At the HSE06@PBE level, hexagonal BN (+3% biaxial strain in the (0001) plane) shows a calculated bandgap energy of 4.52 eV. Measurements on unstrained BN (hexagonal, P63/mmc) find a band gap of 6.0 eV.
According to vdW-DF2, In<sub>7</sub>AlP<sub>3</sub>Sb<sub>5</sub> [#156] has a calculated bandgap energy of 0.00 eV.